## low-density amorphous InGaZnO4 (4.75 g/cm³), Ga atom (bonded to 4 O; 3.81 Å from the defect) at an O vacancy (charge 0; the missing O was bonded to 1 In and 1 Ga; nearest metals In at 1.6 Å, Ga at 1.6 Å, In at 3.2 Å, Zn at 3.6 Å and Ga at 3.8 Å)
HSE06 on r²SCAN geometries results
remark: such values missed their lab check; a learned potential made the glass
quadrupole coupling C_Q of ⁷¹Ga: 20.7 MHz